Calculated properties

1. AlPt (space group Pm3̄m), in the ScPt lattice: PBEsol bulk modulus 69 GPa
2. MgCu2SiS4 (space group Pmn21): r2SCAN0 calculated band gap 4.08 eV [measured: band gap 3.2 eV (orthorhombic)]
3. stannite-type Cu₂CdSiTe₄, biaxially strained by +2% in the (110) plane: PBEsol volume 27.9 Å³ per atom
4. In₅Ga₂N₇ (space group I4̄m2): AK13 calculated smallest direct gap 0.616 eV
5. VRh₃Ga₂ (space group P4/mmm): PBEsol (remark: without LO-TO splitting) highest zone-center phonon frequency 296 cm⁻¹
6. germanium dichloride (space group P2₁2₁2₁): HSE06 calculated band gap 3.31 eV
7. Zr4SiC2S (space group P-6m2): HSE06 formation energy -1.21 eV per atom
8. Ti2SSe2Te (space group P3m1): r2SCAN+rVV10 (remark: doubtful: it includes the strain energy of another functional's geometry) formation energy -1.25 eV per atom
9. ordered Mg₀.₇₅Hg₀.₂₅Se₀.₅Te₀.₅ (space group R3m): r2SCAN mean electron effective mass 0.13 electron masses
10. RhCuTe₄ (space group P2/m), +0.8% strain applied along the [100] axis: PBEsol lowest optical phonon at the zone centre (negative if imaginary) 66.25 cm⁻¹
11. CaScGa (space group P63/mmc): PET-OMat-S (machine-learned potential) (remark: without LO-TO splitting) highest zone-center phonon frequency 252 cm⁻¹
12. LuHBr₂ (space group P6₃/mmc): BEEF-vdW volume 22.9 Å³ per atom